DFT results

AuAgIn2 (P3m1) was studied in DFT-PBEsol, where its average volume per atom equals 21 Å^3/atom.

NbTaRb2O6 (Imm2, No. 44) (applied [010]–[100] shear of +1.12%) was studied in DFT-r2SCAN, where its energy relative to the unstrained structure equals 0.573 meV atom⁻¹ and its shearing stress equals 1.198 GPa.

Within DFT-r2SCAN, Mn2NbZr (I41/amd, No. 141) (NM calculation) (remark: doubtful: it includes the strain energy of another functional's geometry) is found to have a ΔE vs. FM start of 9.86 meV per Mn atom.

RhAuCs2Cl6 (Fm-3m, No. 225) was studied in PBEsol+DMFT, where its largest long-lived d-shell local moment in the paramagnetic state equals 0.000 μB and its maximum short-time (τ = 0) d-shell moment equals 1.121 μB.

arsenic monosulfide (AsS) (Fm-3m, No. 225) was studied in DFT-r2SCAN (remark: doubtful: it includes the strain energy of another functional's geometry), where its E_form equals 0.3 eV per atom. When AsS (realgar, P21/c) is measured, the formation enthalpy is -30.9 kJ/mol (298.15 K).

AuLiCl2 (R-3m, No. 166) was studied in mBEEF, where its calculated direct gap E_g,dir equals 3.959 eV.

Within DFT-HSE06, AlW5 (C2/m, No. 12) is found to have an electronic DOS in a window of about ±0.2 eV centered on the Fermi energy of 0.413 states/eV per atom, a G_H of 139.1 GPa, an E_VRH of 357.2 GPa, a Poisson's ratio ν_H in the Hill approximation of 0.284, a speed of sound (longitudinal, polycrystalline) of 5.250 km s⁻¹ and a polycrystalline shear wave velocity of 2.882 km s⁻¹.

Within r²SCAN-L, CdCaPH (P63mc, No. 186) is found to have a directionally averaged hole effective mass (harmonic mean) of 0.629 m0.

Within PBEsol+SOC, PdLa (Pnma, No. 62) (fixed PuPd cell) is found to have an electronic DOS in a window of about ±0.2 eV centered on the Fermi energy of 0.744 states/eV per atom.

Zr4MoN4 (I4/m) (+0.75% biaxial strain in the (001) plane) was studied in DFT-r2SCAN, where its cell length a equals 7.124 Å, its unit cell dimension c equals 4.578 Å, its theoretical density equals 7.388 g cm⁻³, its mean nearest-neighbour (NN) spacing equals 2.239 Å, its shortest bond length from Zr to its first coordination sphere equals 2.236 Å and its longest Zr bond length in the first coordination shell equals 2.289 Å.

AsS2 (C2, No. 5) was studied in LAK, where its calculated E_gap equals 2.3 eV.

Within DFT-PBEsol, Au5Mn (Cmmm, No. 65) is found to have a magnetization M of 0.7 Bohr magnetons per atom.

Within DFT-PBEsol, Cd2Zn3Se5 (I-4m2) (+2.4% biaxial strain in the (001) plane) is found to have a directionally averaged hole effective mass (harmonic mean) of 0.200 m0, an energy relative to the unstrained structure of 5.153 meV atom⁻¹ and an average in-plane normal stress (+ tensile, − compressive) of 1.374 GPa.

TlLaSeTe (P-6m2, No. 187) was studied in DFT-r2SCAN, where its E_form equals -1.5 eV per atom.

Within DFT (LDA), HfNbF6 (P4/mmm) (P4/mmm order with 33% unlike pairs) (remark: doubtful: it includes the strain energy of another functional's geometry) is found to have a total-energy difference E − E(ordered Fm-3m) of -4.234 meV atom⁻¹.

Ru3Ta3GeSi2 (P-62m, No. 189) was studied in DFT-PBEsol, where its electronic DOS in a window of about ±0.2 eV centered on the Fermi energy equals 0.646 states/eV per atom, its G_H equals 109.6 GPa, its E_VRH equals 287.6 GPa, its elastic stiffness constant C11 equals 410.1 GPa, its elastic stiffness constant C12 equals 178.2 GPa and its elastic stiffness constant C13 equals 193.8 GPa.